Computed values

[optB88-vdW] BaIrO3 in C2/c: density of states within about 0.4 eV of the Fermi level = 0.601 states/eV per atom
[optB88-vdW] Pt2Bi3Te in P-3, selenium substituting for tellurium (Se_Te), 1 in 6: density of states within about 0.4 eV of the Fermi level = 0.460 states/eV per atom
[GGA-PBEsol] Ti5WMn4 in P4/mmm, neutral antisite manganese on the tungsten sublattice (Mn_W), 40-atom cell (remark: doubtful: the cells may be in different spin or electronic states, so their differences needn't come from the stated change): density of states within about 0.4 eV of the Fermi level = 1.187 states/eV per atom, net spin moment of the cell = 4.108 μB
[optPBE-vdW] PtTe5 in Cmmm, antimony substituting for platinum (Sb_Pt), 1 in 6 (remark: doubtful): density of states within about 0.4 eV of the Fermi level = 0.325 states/eV per atom
[HSE] La6In2C in Fm-3m: density of states within about 0.4 eV of the Fermi level = 0.769 states/eV per atom
[AM05] A15 V3Au, iron substituting for gold (Fe_Au), 1 in 8: density of states within about 0.4 eV of the Fermi level = 1.347 states/eV per atom
[r²SCAN] Cu4GaFe3S8 in C2 (remark: not the ground state): density of states within about 0.4 eV of the Fermi level = 0.426 states/eV per atom, spin polarisation near the Fermi level = -6.22 %, largest spin moment on one atom = 3.597 μB
[r²SCAN] PdAu2In in P4/mmm: density of states within about 0.4 eV of the Fermi level = 0.388 states/eV per atom
[HSE] MgInAl in P4/nmm, neutral missing indium atom (v_In), 54-atom cell (remark: doubtful): density of states within about 0.4 eV of the Fermi level = 0.409 states/eV per atom
[BLYP] Hf2RuSi2 in P4/mbm, neutral Si interstitial, 30-atom cell: density of states within about 0.4 eV of the Fermi level = 0.412 states/eV per atom
[DFT-LDA] HgP2 in P-3m1, neutral missing phosphorus atom (v_P), 27-atom cell: density of states within about 0.4 eV of the Fermi level = 0.211 states/eV per atom
[r²SCAN] Nb2Pd9Zn in P4/mmm (remark: doubtful: the average over energy may be far from the value at the Fermi level itself, and can even change the other way): density of states within about 0.4 eV of the Fermi level = 0.539 states/eV per atom
[r2SCAN-L] NbSi7C8 in P-4m2, neutral Nb vacancy, 64-atom cell: density of states within about 0.4 eV of the Fermi level = 0.132 states/eV per atom
[r2SCAN+D3(BJ)] 1T-TaS2 (remark: doubtful: the cell's symmetry or starting geometry may have kept it from a lower structure): density of states within about 0.4 eV of the Fermi level = 0.459 states/eV per atom
[mBEEF] LaAg3Al2 in P6/mmm: density of states within about 0.4 eV of the Fermi level = 0.524 states/eV per atom
[HISS] URhAl in P-62m, Ni substituting for Rh (next to 6 Al and 3 U), 1 in 9: density of states within about 0.4 eV of the Fermi level = 0.422 states/eV per atom, spin polarisation near the Fermi level = 0.51 %, net spin moment of the cell = 20.26 μB, largest spin moment on one atom = 1.984 μB